Computed values

WHfO4 (No. 123), neutral tungsten vacancy, 24-atom cell, μ_i = μ_i(pure element) / GGA-PBE (remark: doubtful: it includes the strain energy of another functional's geometry) / E_f: -1.35 eV
Al3AsSb2 (No. 156), neutral native aluminum interstitial, 36-atom cell, μ_i = μ_i(pure element) / LAK (remark: doubtful: it includes the strain energy of another functional's geometry) / E_f: 3.39 eV